RPBE gives W diffusion along the Σ7 (21-30)[0001] symmetric tilt grain boundary in hcp Ru (remark: the same calculation in r2SCAN missed its lab check) an energy of substitutional W relative to the lowest-energy W configuration there of 0.00 eV, an energy of the W_Ru–V_Ru pair relative to the most stable W state there of 1.18 eV and a relative stability of the W interstitial/interstitialcy (energy above the lowest-energy W state there) of 1.24 eV. RPBE predicts that W diffusion along the Σ17 (530)[001] symmetric tilt grain boundary in bcc Mo (remark: the same calculation in r2SCAN missed its lab check) has an energy of substitutional W relative to the lowest-energy W configuration there of 0.00 eV, an energy of the W_Mo–V_Mo pair relative to the most stable W state there of 1.28 eV and a relative stability of the W interstitial/interstitialcy (energy above the lowest-energy W state there) of 1.42 eV. DFT-r2SCAN predicts that W diffusion along the coincidence interface of Ru(0001) with bcc Ta(110) (6:5 surface unit cells, twist angle 19.5°, in-plane strain in Ta of 0.2% and -1.8%) (remark: this method missed its lab check; an idealized interface) has an energy of substitutional W relative to the lowest-energy W configuration there of 0.00 eV.